Computed values

* rhombohedral CoCu₆Al(112̄0) surface (R3̄m, no. 166), d_slab = 10.1 Å: r²SCAN (remark: doubtful) spin polarisation near the Fermi level -14.55 %
* orthorhombic CdHg₆SeTe₆ (Imm2, no. 44), point defect Cd_Te⁰ (site 1 of 3), 28-site supercell: HSEsol calculated gap between filled and empty levels 0.000 eV